According to r2SCAN, LiErHg2 [Fm-3m, no. 225] has a bulk modulus of 63 GPa. At the r2SCAN+rVV10 level, K6LiCoTa4O12F6 [P-3m1, no. 164] shows a bulk modulus of 117 GPa. At the r2SCAN+rVV10 level, Se9S [P3121] shows a bulk modulus of 20 GPa. At the r2SCAN level, ScTa3O6 [P63/mcm, no. 193] shows a bulk modulus of 185 GPa. According to r2SCAN, Ta2WC3 [P63/mmc] has a bulk modulus of 355 GPa. According to r2SCAN, SrCu2Ga8 [I4/mmm, no. 139] has a bulk modulus of 73 GPa. According to r2SCAN, KNa5(PO4)2 [P21, no. 4] has a bulk modulus of 52 GPa. According to r2SCAN+U, NiGa2O4 [Imma] has a bulk modulus of 193 GPa. At the r2SCAN level, ScTiNi2 [P4/mmm, no. 123] shows a bulk modulus of 137 GPa. According to r2SCAN, ordered CsSn0.5Ge0.5 [P-42c, no. 112] has a bulk modulus of 12 GPa. According to r2SCAN, YMg7Zr2 [P-6m2, no. 187] has a bulk modulus of 47 GPa. At the r2SCAN+D4 level, Zr3Te4Se2 [C2/m, no. 12] shows a bulk modulus of 24 GPa.